First-principles data

PBEsol run on tetragonal SrNi2Ga2 (#129) finished: heat of formation = -0.4 eV per atom
LDA run on orthorhombic Sr2CaCl6 (#71) (remark: doubtful: it includes the strain energy of another functional's geometry) finished: heat of formation = -2.7 eV per atom